Crystal  Symmetry  Method  Debye temperature (elastic) [K]
Ba3Pd2Zn4  C2/m  PBEsol  159.1